First-principles data

When Ta2W4PS9Se2 in P1 (far pair) is calculated with MACE-MPA-0 (machine-learned potential) (remark: doubtful: it includes the strain energy of another functional's geometry), the interaction energy of the pair (negative for attraction) is -0.040 eV.